Simulation summary

Within r²SCAN (on a learned potential's structures, which DFT didn't relax again where its forces were small, with any size correction from that potential's own relaxations), In3RhO6 (space group Ia-3) (ion: O, by: vacancy, directions: 1) is found to have an O vacancy migration barrier along the lowest-energy path of 0.97 eV.
Within r²SCAN, Ni2Pt2B (space group P6_3/mmc, #194) is found to have an average volume per atom of 11.7 Å3/atom.